Computed values

Crystal	Symmetry	System	Theory	Calculated HOMO-LUMO energy gap ΔE$_{HL}$ [eV]
Ga$_5$AlN$_3$P$_3$	P3m1	neutral Ga-on-Al antisite (Ga$_{\mathrm{Al}}$), 48-atom simulation cell	GGA-PBEsol	0.000